{"compound": "ruthenium monosilicide", "space_group": "No. 221", "system": "vacancy-assisted vanadium migration, substituting for Si, as a complex with a vacant Si site", "method": "optB86b-vdW on r2SCAN geometries", "remark": "not checked against measurements; activation energies built on it missed their lab check", "highest transition-state energy among the impurity hops, referenced to the ground-state impurity–vacancy complex [eV]": 3.67}